Compound	System	Method	Remark	1 − p, with p the Fuchs specularity parameter (0 for specular reflection)	Resistivity size-effect coefficient per surface, Δρ × t, thick-film limit [μΩ cm nm]
Si-terminated fluorite CoSi2(111) with an ordered adlayer of one H atom per primitive surface cell	(Co) subsurface layer 0.77 Å below the top layer as cut, p(1×1) cell	LAK + Boltzmann transport	the same calculation in r2SCAN missed its lab check on pure metals; the layer's order was imposed; the layer has no moiré or disorder to scatter from	0.291	5.54